Q: What does r²SCAN give for InGaTeS (space group Pm)?
A: The theoretical band gap is 0.7 eV.

Task: estimate the r²SCAN result for a Va_Cs[0] center in orthorhombic CsHg₂InTe₄ (space group I222) (supercell of 32 atoms).
Answer: total spin moment per cell 1 μB and largest local spin magnetic moment μ_spin 0.065 μB

Task: estimate the HSE06 result for hexagonal Ti₄AgC₃ (space group P6₃/mmc).
Answer: electronic DOS in a window of about ±0.4 eV centered on the Fermi energy 0.320 states/eV per atom

Task: estimate the GGA-PBEsol result for a neutral Cs interstitial in CsF2 (space group I4/mmm) (30-atom cell).
Answer: total spin moment per cell 1 μB and largest local spin magnetic moment μ_spin 0.437 μB

Task: estimate the HSE03 result for the (112̄0) face of trigonal Ti₃WAl₂C₂ (space group P3m1) (7.5 Å thick film).
Answer: theoretical band gap 0.0 eV

Task: estimate the LDA result for a Bi_S center in monoclinic stannic sulfide (space group C2/m) (substitution level 1/24) (remark: doubtful: it includes the strain energy of another functional's geometry).
Answer: substitution energy 1.5 eV

Q: What does SevenNet-0 (machine-learned potential) give for cubic Hf₆ZrTiN₂ (space group Fm3̄m)?
A: The polycrystalline shear wave velocity is 2.015 km s⁻¹ and the Debye characteristic temperature from elastic data is 256.1 K.

Q: What does PET-OMat-S (machine-learned potential) give for the (110) surface of In4HgSe3 (space group Pmn21) (12.0 Å film)?
A: The surface energy per unit area is 0.2 J/m^2.

Task: estimate the GGA-PBEsol result for orthorhombic Zr₂Co₂Sn (space group Cmmm).
Answer: electronic DOS in a window of about ±0.2 eV centered on the Fermi energy 0.909 states/eV per atom, Hill shear modulus 49.95 GPa, VRH-averaged elastic modulus E 133.1 GPa, Poisson's ratio (Voigt–Reuss–Hill average) 0.332, aggregate compressional wave velocity V_P 4.930 km s⁻¹ and polycrystalline shear wave velocity 2.471 km s⁻¹

Task: estimate the r2SCAN+D3(BJ) result for Na3LaCl6 (space group R-3).
Answer: theoretical minimum direct energy gap 5.218 eV

Q: What does r²SCAN give for Zn substituting for Li in LiSbS2 (space group R-3) (8.33% Zn)?
A: The length of lattice vector a is 14.05 angstrom, the c-axis lattice parameter is 9.329 angstrom, the average nearest-neighbor distance at the 6-coordinate dopant site is 2.723 angstrom and the lattice volume change on a per-atom basis is 0.086 %.

Task: estimate the HSE06 result for the (112̄0) face of hexagonal BaHfAu₂Ga₂ (space group P6̄m2) (4.4 Å thick film) (remark: doubtful: it includes the strain energy of another functional's geometry).
Answer: surface energy per unit area 1.1 J/m^2

Q: What does HISS+SOC give for the (110) face of orthorhombic Bi₂SeO₆ (space group Ccce) (8.0 Å thick film)?
A: The theoretical minimum direct energy gap is 4.225 eV.

Task: estimate the GGA-PBEsol result for the (101̄0) face of hexagonal indium mononitride (12.3 Å thick film).
Answer: surface energy per unit area 1.4 J/m^2

Task: estimate the HSE06+D3(BJ) result for I substituting for Te (site 1 of 3) in Hf2TiSe3Te3 (space group P3m1) (1 in 12).
Answer: electronic DOS in a window of about ±0.4 eV centered on the Fermi energy 0.238 states/eV per atom

Task: estimate the r²SCAN result for a Va_C[0] center (next to 3 Hf and 3 Mo) in trigonal Hf₃MoC₂Si₂ (space group P3m1) (pure-element reservoirs, 32-atom supercell).
Answer: formation energy E_f 2.1 eV

Q: What does HISS+SOC give for the (010) surface of Al3B2P4As (space group Cm) (5.3 Å film)?
A: The ionization potential is 6.0 eV.

Task: estimate the PET-OMAD-S (machine-learned potential) result for monoclinic Ga₃AlP₃As (space group Pm).
Answer: Hill shear modulus 40.91 GPa, VRH-averaged elastic modulus E 103.9 GPa, Poisson's ratio (Voigt–Reuss–Hill average) 0.270, empirically estimated Vickers hardness 6.178 GPa, aggregate compressional wave velocity V_P 5.672 km s⁻¹ and polycrystalline shear wave velocity 3.186 km s⁻¹

Task: estimate the HSE06 result for monoclinic ordered SrS₀.₈Se₀.₂ (space group C2/m).
Answer: mean atomic volume 28 Å3/atom

Q: What does r2SCAN+rVV10 give for the (100) face of tetragonal YMnFeGe₂ (space group I4̄m2) (7.8 Å thick film) (remark: doubtful: it includes the strain energy of another functional's geometry)?
A: The surface energy per unit area is 1.8 J/m^2.

Task: estimate the WC result for CsCl-type VRu.
Answer: electronic DOS in a window of about ±0.4 eV centered on the Fermi energy 1.647 states/eV per atom

Task: estimate the LDA result for orthorhombic CoNiIn₆ (space group Pmn2₁) (remark: doubtful: the average over energy may be far from the value at the Fermi level itself, and can even change the other way).
Answer: electronic DOS in a window of about ±0.4 eV centered on the Fermi energy 0.503 states/eV per atom

Q: What does vdW-DF-C09 give for the (010) face of orthorhombic V₃Cu (space group Cmmm) (9.7 Å thick film)?
A: The electronic DOS in a window of about ±0.2 eV centered on the Fermi energy is 1.090 states/eV per atom.

Q: What does GGA-PBEsol give for the (110) face of tetragonal V₅Mo₃ (space group P4/mmm) (6.4 Å thick film)?
A: The E_vac − E_F is 4.8 eV.